formula, space group, system, functional, remark, result, expt.
trigonal beryllium arsenide, "P-3m1, #164", -, r2SCANh, -, mean atomic volume 14 Å^3/atom, -
tetragonal LuZrSb, "I4/mmm, #139", -, r2SCAN, -, B_0 86 GPa, -
Zn2Si2AsP3, C2, -, "HSEsol, of the electrons alone, at long wavelengths", -, birefringence 0.012; optical index n 3.053, -
orthorhombic Hf3PbO, "Cmcm, #63", -, r2SCAN, -, density 13.96 g/cm^3; formation energy ΔE_cp relative to the most competing phases 201 meV per atom; cohesive energy (E_coh) 6.02 eV atom⁻¹; density of states at the Fermi energy 0.51 per eV per atom, -
orthorhombic LaCoAl4, "Pmma, #51", -, anisotropic Eliashberg theory in r2SCAN, -, "T_c (anisotropic Eliashberg, r2SCAN, any SOC correction included) 0.0 K", -
trigonal MgSb4Se7, "P-3m1, #164", (10-13) surface plane, r2SCAN, -, surface energy per unit area 0.3 J m⁻², -
Li2CuSn2, I41/amd, (116) surface, r2SCAN+rVV10, -, work function φ 4.1 eV, -
tetragonal TaMnPd6, "P4/mmm, #123", -, r2SCAN, -, "T_vis (daylight, 10 nm thick film) 14 %; imaginary part of the interband dielectric function averaged over 800–2500 nm 45.0; average 700–1350 nm optical absorption per particle volume for a small spherical nanoparticle in water 3.05 μm² per μm³; average 400–700 nm optical absorption per particle volume for a small spherical nanoparticle in water 9.6 μm² per μm³", -
tetragonal SmCuIn2, "I4/mmm, #139", (001) surface plane, r2SCAN, -, surface energy per unit area 0.9 J m⁻², -
orthorhombic Zn2WO4, "Imm2, #44", -, HSE06, -, calculated min. direct gap 1.80 eV, -
tetragonal barium manganese arsenide, "I4/mmm, #139", -, "Meep, on r2SCAN with the gap of HSE06", -, extinction ratio of the wire grid at 365 nm 29.9 dB; WGP transmittance at 365 nm 65 %, -
rhombohedral Sc2SiTe, "R-3m, #166", -, HSE06, -, HSE06 BTE mean free path Λ_50 at 50% thermal conductivity accumulation at 300 K 30.9 nm; fraction of the scattering of heat-carrying phonons arising from four-phonon (4ph) processes in an HSE06 Boltzmann transport calculation at 300 K 6.9 %, -
rhombohedral Li7TaO6, "R3, #146", -, "HSE06, of the electrons alone, at long wavelengths", -, birefringence 0.037; optical index n 1.767, -
monoclinic Hf2CoIn, "C2/m, #12", -, "r2SCAN, from the optical spectrum", -, plasma frequency of the conduction electrons 3.60 eV, -
hexagonal CaScSbTe, "P63mc, #186", (21-30) surface plane, r2SCAN+rVV10, -, surface energy per unit area 0.8 J m⁻², -
tetragonal Zn2TeSe, "I-42d, #122", -, HSE06, -, calculated min. direct gap 2.13 eV; calculated E_g (with SOC) 1.93 eV; density 5.40 g/cm^3; formation energy ΔE_cp relative to the most competing phases 15 meV per atom, "ZnSe0.5Te0.5 (alloy, F-43m): band gap = 2.3 eV"
TiNbSbO6, Cc, -, r2SCAN, -, B_0 111 GPa, -
rhombohedral Na4Cu3FeO8, "R-3m, #166", -, r2SCAN+U, -, density 4.75 g/cm^3; formation energy ΔE_cp relative to the most competing phases 35 meV per atom, -
tetragonal CeTa2O6, "P4/mmm, #123", -, r2SCAN, the magnetic order is undecided, maximum local magnetic moment 1.14 Bohr magnetons; magnetisation μ_0M 0.11 T; Fermi-level spin polarization magnitude 50 %; energy by which FM order is favored over the best competing order 4 meV per magnetic atom, -
chalcopyrite MgSiAs2, I-42d, -, "AMSET without the carriers' screening of phonons (r2SCAN's bands fitted to HSE06's, with spin-orbit coupling)", -, "ratio of POP to total scattering rate for electrons in the pristine crystal at T = 900 K 93 %; ratio of the maximum n-type power factor along the best axis to the worst-axis power factor at the same carrier concentration (AMSET, 900 K) 1.4; maximum n-type power factor along the best axis at 900 K (AMSET) 40.1 μW/(cm K²); AMSET n-type conductivity at 900 K for n = 10¹⁹ cm⁻³ 84 S/cm; μ_n from AMSET at 900 K and 10¹⁹ electrons/cm³ 52 cm² V⁻¹ s⁻¹", -
Cu2CdSiS4, I-42m, temperature: 300, r2SCAN+rVV10, -, c-axis lattice thermal conductivity at 300 K from the Boltzmann transport equation with r2SCAN 3.81 W/(m·K), -
orthorhombic SrCaPb, "Pnma, #62", -, "G0W0@r2SCAN, with spin-orbit coupling where it matters, at 300 K", -, G0W0 hole density-of-states effective mass 0.47 m_0, -
tetragonal Fe4CoB2P, "I4/mcm, #140", -, r2SCAN, -, shear modulus G 99 GPa; Young's modulus E 254 GPa, -
monoclinic NiBSe3, "C2/m, #12", -, r2SCAN+rVV10, -, E_form -0.3 eV atom⁻¹, -
PbTi2O6, C2/m, -, r2SCAN, -, density 6.10 g/cm^3; formation energy ΔE_cp relative to the most competing phases 17 meV per atom; cohesive energy (E_coh) 5.77 eV atom⁻¹, -
tetragonal HfZr4N5, "I4/m, #87", -, a calculation of the electrons' pair interaction (RPA screening on LDA's bands), -, dimensionless screened Coulomb repulsion μ 0.21, -
rhombohedral Ag3SnTe3, "R-3, #148", -, HSE06, -, density 7.05 g/cm^3; formation energy ΔE_cp relative to the most competing phases 49 meV per atom, -
rhombohedral La3NiAu3, "R-3, #148", -, r2SCAN+rVV10, -, density 10.51 g/cm^3; formation energy ΔE_cp relative to the most competing phases 59 meV per atom; cohesive energy (E_coh) 4.82 eV atom⁻¹; density of states at the Fermi energy 0.77 per eV per atom, -
BaSeF, C2/m, -, r2SCAN, -, density 5.28 g/cm^3; formation energy ΔE_cp relative to the most competing phases -5 meV per atom; cohesive energy (E_coh) 4.73 eV atom⁻¹, -
orthorhombic SrPtSn, "Pnma, #62", (100) surface plane, r2SCAN, -, surface energy per unit area 0.9 J m⁻², -
rhombohedral MnCo3Si4, "R3, #146", temperature: 1600, "PET-OMat, by classical dynamics", -, mean α_L (300–1600 K) from uMLIP molecular dynamics 13.4 10⁻⁶/K, -
monoclinic PbLa2Te4, "C2/m, #12", -, r2SCAN+rVV10, -, B_0 32 GPa, -